First-principles data

Crystal, Case, Functional, Work function [eV]
Ca5Zn4Ge, "slab cut parallel to the (110) plane, thickness t ≈ 10 Å (ordered-cell indices)", PBEsol, 3.14